formula  space group  theory  remark  result
NdRe₂Si₂B(001) slab  P4/mmm, tetragonal  r2SCAN  on (001), next to Nd and Si  H₂ dissociation barrier relative to the adsorbed molecule at the r2SCAN level 0.13 eV; r2SCAN final-state (FS) energy of H₂ split into neighbouring adsorbates -0.58 eV; H₂ dissociation TS energy (r2SCAN) -0.04 eV
ordered InSb₀.₇₅As₀.₂₅  P4̄3m, cubic  r²SCAN+rVV10  -  ΔEf -0.2 eV per atom
SrNi₃B(0001) slab  P6/mmm, hexagonal  RPBE  -  Ead of H using RPBE -0.44 eV
Tb₂Mg  I4/mmm, tetragonal  r²SCAN+rVV10  -  bulk modulus B 38 GPa
Zr₃TlS(130) slab  Cmcm, orthorhombic  r²SCAN+rVV10  -  vacuum work function 3.9 eV
CaHf₂P₃(101̄2) slab  P3̄m1, trigonal  r2SCAN  -  adsorption energy of intact NH₃ (r²SCAN) -1.15 eV
ThCu₂Si₂  I4/mmm, tetragonal  r2SCAN  -  bulk modulus B 138 GPa
LiCa3RuO6  R-3c  r2SCAN  -  mean atomic volume 12 Å³/atom